Computed values

1. H2MnOCl2 (Pnma), (100) surface, 4.4 Å film: PBEsol+U electron affinity 1.99 eV
2. As2Se3 (P-3m1), sheet, 3 layers: PBEsol+D3(BJ) electron affinity 4.48 eV
3. CsPSSe2 (Immm, #71), (110) slab, 22.7 Å thick: r²SCAN electron affinity 3.33 eV
4. KZrSe2F (P2_1/m, #11), (010) slab, 5.7 Å thick: HISS electron affinity 3.75 eV
5. Pb3S2Br2 (C2/m), (001) surface, 7.6 Å film: DFT-LDA electron affinity 4.20 eV
6. zirconium dioxide, slab model of the (110) surface, film thickness ~7 Å: HSE06@PBE electron affinity 1.90 eV
7. K2CdSiTe4, slab model of the (100) surface, around 13 Å in thickness, indices relative to the ordered structure's axes: rVV10 electron affinity 4.11 eV
8. TlSe-type thallium monosulfide, (100) slab, 7.7 Å thick: GGA-PBEsol electron affinity 4.43 eV